crystal	space group	case	method	remark	result
N dangling bond (backed by three Ga) with added F near the interface of Al2O3 on GaN(0001)	-	1.3 Å deep in GaN, interface 2, N-face (000$\bar{1}$) GaN/Al$_{2}$O$_{3}$	HSE06	one site in one model; the site was built around H, so may be tight; a lower structure may be missing; not checked against measurements	binding energy (positive if bound) relative to interstitial F 5.1 Å into the GaN (Fermi level at the VBM of GaN) 2.13 eV
orthorhombic HfO$_{2}$	No. 29	B interstitial defect, in the energetically most favorable arrangement on its migration route	r2SCAN	a rival form or path lies close; not checked against measurements	relaxation volume of the defect with charge -1, electron chemical potential at the VBM 6.8 Å3; relaxation volume ΔV$_{rel}$ of the -1 charge state, Fermi energy at the conduction band edge 5.1 Å3
α-cristobalite SiO$_{2}$(101) surface with 4.9 single silanol groups per nm²	-	band of the O-H stretch of weakly hydrogen-bonded OH bonded to Si (2 modes per cell) at the reacting site before the step O-HfCl3* + H2O → O-HfCl2(OH)* + HCl (earlier: HfCl4 binds at O-H and loses Cl as HCl), supercell cross-section 1.6 nm²	rev-vdW-DF2	not checked against measurements	I$_{IR}$ per cell (E ⊥ surface) 75 km/mol
monoclinic ZrO2	P21/c	Rh on Zr's site, net spin 1 μB at charge -2 and 0 μB at charge -3	DD-r2SCAN	one charge is never the lowest (negative U); the host also self-traps holes; such values missed their lab check	E$_{em}$ for hole capture at q = -3 (vertical, if radiative) 3.57 eV; E$_{opt}$ (vertical), hole photoionization to the valence band from charge -2 5.42 eV
the reaction Al(CH3)Cl* → Al(CH3)* + Cl* on Rh(211)	-	-	harmonic transition-state theory on optB88-vdW//rev-vdW-DF2	the same calculation in rev-vdW-DF2 missed its lab check on barriers	log₁₀ of the forward rate constant k$_{f}$ (s⁻¹) at 200 °C 11.1; log₁₀ of the forward rate constant k$_{f}$ (s⁻¹) at 300 °C 11.3; log₁₀ of the forward rate constant k$_{f}$ (s⁻¹) at 400 °C 11.5; log10 k$_{b}$ (s⁻¹ per site, unit coverages) at 300 °C 5.8
GaI3 adsorbed on hydroxylated α-Al2O3(0001), with 15.3 bridging OH per nm²	-	coverage 0.73 per nm², intact	HSE06-D3//r2SCAN+rVV10	not checked against measurements; counts from the monomer, though the vapour can be largely dimers	electronic adsorption energy ΔE$_{ads}$, exothermic negative -2.13 eV
a single W adatom on Si(100)-(2×1), with one Cl on each dimer atom	-	-	rev-vdW-DF2	the same calculation in r2SCAN+rVV10 missed its lab check on metal adatoms; the adatom is metastable, as it's lower once it enters or rearranges the surface; it lies within the top layers, so is no ordinary adatom	atomic adsorption energy with respect to the isolated atom (negative means binding) -4.303 eV
gas-phase dissociative ionization e⁻ + SiCpF2 → SiF2⁺ + Cp + 2 e⁻	-	-	CCSD(T)//ωB97X-D3(BJ)	not checked against measurements	thermochemical threshold E$_{th}$(0 K) 11.79 eV
bare 2×1-reconstructed diamond(100), dimers symmetric, following fluorine adsorption to 11.9 × 10¹⁴ cm⁻²	-	reaction HF(g) → F(surface) + 1/2 H2(g), 1.01 nm^2 surface supercell	rev-vdW-DF2//r2SCAN+rVV10	r2SCAN+rVV10 missed its lab check on metals; r2SCAN+rVV10's magnetism here may be an artefact	coverage-averaged reaction energy, 0 → this coverage -0.94 eV
one Cl atom replacing one O atom in a-InGaZnO$_{4}$ at a reduced density of 4.75 g/cm³	-	mean value over the sites	r2SCAN	a learned potential made the glass; not checked against measurements; some of its traps are shallow in r2SCAN, and may ionise in a larger cell	(+/−) thermodynamic transition level below the conduction band edge -0.25 eV
single rhodium adatom on suspended monolayer GaSe without defects	-	-	r2SCAN+rVV10	not checked against measurements	E$_{b}$ for penetration through the sheet, from the most stable site 2.38 eV
CHNH* → CH* + NH* on the Ni/Si-terminated NiSi(010) surface (b < a < c)	-	-	harmonic transition-state theory on optB88-vdW//rev-vdW-DF2	the same calculation in rev-vdW-DF2 missed its lab check on barriers	log₁₀ of the forward rate constant k$_{f}$ (s⁻¹) at 200 °C -0.2; log₁₀ of the forward rate constant k$_{f}$ (s⁻¹) at 300 °C 2.1; log₁₀ of the forward rate constant k$_{f}$ (s⁻¹) at 400 °C 3.8; log10 k$_{b}$ (s⁻¹ per site, unit coverages) at 300 °C -4.2